Task: estimate the r2SCAN result for O-site N (N_O) (site 1 of 4) in CdZn₃O₄ (space group P3m1, #156) (with 25% nitrogen) (remark: doubtful).
Answer: cell spin magnetic moment 0.350 μB and maximum site-projected spin moment 0.254 μB

Task: estimate the PBEsol result for a (11-20)-oriented MoRu surface (space group P-6m2, #187) (d_slab = 4.1 Å).
Answer: density of states within about 0.2 eV of the Fermi energy 1.326 states/eV per atom

Q: What does HSE06 give for neutral Se on the S site (Se_S) in a sheet of MoSSe (36-atom host supercell) (remark: doubtful)?
A: The E_vac − E_VBM is 5.74 eV.

Task: estimate the PET-OMat-S (machine-learned potential) result for a (001)-oriented GaHg surface (space group P2₁3, #198) (d_slab = 5.7 Å).
Answer: surface energy γ 0.18 J m-2

Q: What does PBEsol give for RuCuAl₄ (space group R-3m, #166)?
A: The density of states within about 0.2 eV of the Fermi energy is 0.374 states/eV per atom.

Task: estimate the PBE result for MgHgSe₂ (space group R3m, #160).
Answer: lattice constant a 4.351 Å and cell length c 21.07 Å

Q: What does LDA give for CsRbH₂ (space group R-3m, #166)?
A: The theoretical widest DOS gap near the Fermi level E_F is 1.980 eV and the theoretical E_gap (HOMO-LUMO) is 1.980 eV.

Task: estimate the r2SCAN result for a (100)-oriented PtCu₆ surface (space group C2/m, #12) (d_slab = 12.9 Å).
Answer: density of states within about 0.2 eV of the Fermi energy 0.346 states/eV per atom

Task: estimate the PBE result for H substituting for N (next to 4 Hf and 2 Ti) in HfTiN2 (space group P4/mmm) (under +2% of biaxial strain in the (001) plane, 1 in 16) (remark: doubtful: it includes the strain energy of another functional's geometry).
Answer: ΔE_sub 2.96 eV

Q: What does r2SCAN give for a slab cut parallel to the (0001) plane of cerium sesquioxide (thickness ≈ 12 Å, Se substituted for the outermost O)?
A: The density of states within about 0.2 eV of the Fermi energy is 0.552 states/eV per atom, the near-E_F spin polarization is 92.22 % and the maximum site-projected spin moment is 0.947 μB.

Task: estimate the PET-OMat-S+D3(BJ) (machine-learned potential) result for ScSbSeTe₂ (space group Cm, #8).
Answer: volume per atom 26.6 Å³/atom

Q: What does PBE give for the (110) surface of Cs2Au2Br3Cl3 (space group Fmm2) (4.0 Å film) (remark: doubtful: the k-mesh, or the interpolation on it, may be too coarse)?
A: The electron affinity (EA) is 4.93 eV.